## trigonal TaW2MoN4(11-20) slab (space group P3m1), 5.7-Å-thick slab
DFT-r2SCAN results
density of states N(E) averaged over approximately EF ± 0.2 eV: 0.724 states/eV per atom

## L12 Fe3Pd(1 1 1) slab, 4.3-Å-thick slab
WC results
density of states N(E) averaged over approximately EF ± 0.2 eV: 1.407 states/eV per atom
spin polarisation near the Fermi level: -67.57 %
maximum local spin moment: 2.882 μB

## 4H-Au (space group P63/mmc), (0001) surface, 7.2 Å film
PBEsol+SOC results
density of states N(E) averaged over approximately EF ± 0.2 eV: 0.341 states/eV per atom

## tetragonal TiIrO4 (space group I-4m2)
DFT-PBE results
density of states N(E) averaged over approximately EF ± 0.2 eV: 0.596 states/eV per atom

## monoclinic BaScGa8(0 1 0) slab (space group C2/m), 9.2-Å-thick slab
DFT-PBEsol results
density of states N(E) averaged over approximately EF ± 0.2 eV: 0.339 states/eV per atom

## orthorhombic Fe3Co(0 1 0) slab (space group Cmmm), 4.0-Å-thick slab
DFT-PBEsol results
density of states N(E) averaged over approximately EF ± 0.2 eV: 0.975 states/eV per atom
spin polarisation near the Fermi level: -58.88 %
maximum local spin moment: 2.676 μB

## FeCoNi, (001) thin film, thickness: approx. 12 Å, indexing: ordered cell, substitution: Ru for outermost Fe
BLYP results
density of states N(E) averaged over approximately EF ± 0.2 eV: 1.285 states/eV per atom
spin polarisation near the Fermi level: -42.54 %
maximum local spin moment: 2.754 μB

## monoclinic Co4Pd3 (space group C2/m)
DFT-r2SCAN results
density of states N(E) averaged over approximately EF ± 0.2 eV: 0.772 states/eV per atom
spin polarisation near the Fermi level: -66.31 %
maximum local spin moment: 2.075 μB

## orthorhombic ZrGe2 (space group Cmcm)
DFT-PBEsol results
density of states N(E) averaged over approximately EF ± 0.2 eV: 0.251 states/eV per atom

## orthorhombic TiSi(1 0 0) slab (space group Cmmm), 7.2-Å-thick slab
rVV10 results
density of states N(E) averaged over approximately EF ± 0.2 eV: 0.717 states/eV per atom

## rhombohedral Li2CdSnGe2(11-20) slab (space group R3m), 6.7-Å-thick slab
DFT-PBEsol results
density of states N(E) averaged over approximately EF ± 0.2 eV: 0.411 states/eV per atom

## tetragonal Fe2CoNi(1 1 0) slab (space group P4/mmm), 8.1-Å-thick slab
DFT (LDA) results
remark: doubtful: the cells may differ in a second way, such as a distortion that only some of them made, so their differences needn't come from the stated change
density of states N(E) averaged over approximately EF ± 0.2 eV: 0.988 states/eV per atom
spin polarisation near the Fermi level: -53.47 %
maximum local spin moment: 2.737 μB